Formula  Space group  Method  Remark  Mixing enthalpy with respect to Immm Li2InCl3 and Immm Ag2InCl3 [meV/atom]
Li3AgIn2Cl6  C2  r2SCAN  doubtful: the cell and its end members may not have kept one structure  5.124
LiAg3In2Cl6  C2  HSE06  doubtful: it includes the strain energy of another functional's geometry  1.886